formula	space group	case	theory	remark	result
V3Cr2W7	Immm	-	PET-OMAD-S (machine-learned potential)	-	frequency of the lowest Γ-point optical mode (negative values denote imaginary frequencies) 118.4 cm^-1
Co2MnSb	Fm-3m	lattice parameters set to Co2MnGa values	PBEsol+DMFT	-	largest long-lived d-shell local moment in the paramagnetic state 3.292 μ_B; largest instantaneous d-shell magnetic moment 3.479 μ_B
YAgGa	P6_3/mmc	-	PBEsol	-	mean ρ0 × λ over crystal directions 11.72 10⁻¹⁶ Ω m²; (ρλ)_ab 17.17 10⁻¹⁶ Ω m²; bulk resistivity × MFP, c direction 7.167 10⁻¹⁶ Ω m²; νH 0.262; longitudinal sound velocity vl (polycrystalline) 4.513 km s⁻¹; transverse elastic wave velocity in the polycrystal 2.562 km s⁻¹
Sr3MgAg2	P4/mmm	-	PBEsol	without LO-TO splitting	highest-frequency Γ mode without LO–TO splitting 166 cm^-1
MoW3Se8	P-6m2	-	LDA	-	cell volume per atom 22 Å3/atom
AsInO3	Pna2_1	-	r²SCAN	-	frequency of the lowest Γ-point optical mode (negative values denote imaginary frequencies) 68.08 cm^-1; direction-averaged optical dielectric constant 4.552; polarization-averaged long-wavelength refractive index 2.133
Pt2B	P6_3/mmc	-	r²SCAN	-	formation enthalpy -0.2 eV/atom
Ir5Rh3	P4/mmm	-	RPA@r²SCAN	-	formation enthalpy 0.0 eV/atom
BaMgSbH	P3m1	-	PET-OMat-S (machine-learned potential)	-	Hill shear modulus 23.92 GPa; modulus of elasticity (Hill average) 57.56 GPa; second-order elastic constant C11 81.52 GPa; second-order elastic constant C12 27.43 GPa; second-order elastic constant C13 17.05 GPa; second-order elastic constant C33 34.66 GPa
VMoP2	Pmc21	2 + 2 superlattice	PBEsol	-	EPC constant λ 0.250; 300 K electron mean free path 7.579 nm
La3AlO	Pm-3m	+1.12% shear, axes [110] and [001]	r²SCAN	-	D(E) averaged from about 0.2 eV below to about 0.2 eV above EF 0.594 states/eV per atom; energy difference ΔE with respect to the unstrained lattice 0.326 meV/atom; shear stress 0.386 GPa
HfZrPtS6	Cm	-	HSE06	-	computed lowest direct band-gap energy E_dir 1.929 eV
Sc2InGaN4	P2/m	-	PBEsol	-	cell volume per atom 11 Å3/atom
CaCdSi2N4	I-4	-	HLE17	-	hole conductivity effective mass (directional harmonic mean) 1.486 m_e
Os3As2	P-3m1	-	SevenNet-0 (machine-learned potential)	-	second-order elastic constant C11 293.2 GPa; second-order elastic constant C12 268.7 GPa; second-order elastic constant C13 194.8 GPa; second-order elastic constant C33 234.4 GPa; second-order elastic constant C44 0.13 GPa
Ag2CdHfS2Te2	Fmm2	-	rev-vdW-DF2	-	computed bandgap 0.5 eV
Y4In3GaSe2	Pm	-	r²SCAN	-	D(E) averaged from about 0.2 eV below to about 0.2 eV above EF 0.214 states/eV per atom
MnP-type PtGe	-	ε_biax = -0.75% in the (100) plane	PBEsol	-	frequency of the lowest Γ-point optical mode (negative values denote imaginary frequencies) 49.78 cm^-1
Li3YAs2	P-3m1	-	PBEsol	without LO-TO splitting	highest-frequency Γ mode without LO–TO splitting 455 cm^-1
Au6TaNbS8	P-4m2	-	r²SCAN	-	density ρ 6.830 g/cm^3; average nearest-neighbor distance 2.412 Å; lattice constant a 8.381 Å; cell length c 5.925 Å; mean Au–neighbor distance (4 nearest neighbors) 2.505 Å
AgTlGeH6	P312	-	TASK	-	computed bandgap 0.0 eV
Pd2RhAl3	P-3m1	-	r²SCAN	-	longitudinal sound velocity vl (polycrystalline) 5.619 km s⁻¹; transverse elastic wave velocity in the polycrystal 2.473 km s⁻¹; Debye temperature ΘD from the average sound velocity 345.7 K
GeSbS3	R3m	-	rVV10	-	D(E) averaged from about 0.2 eV below to about 0.2 eV above EF 0.684 states/eV per atom; Hill shear modulus 9.19 GPa; modulus of elasticity (Hill average) 25.66 GPa; second-order elastic constant C11 74.61 GPa; second-order elastic constant C12 43.39 GPa; second-order elastic constant C13 28.83 GPa
MgZnSe2	P3m1	-	PBEsol	-	polarization-averaged long-wavelength refractive index 2.445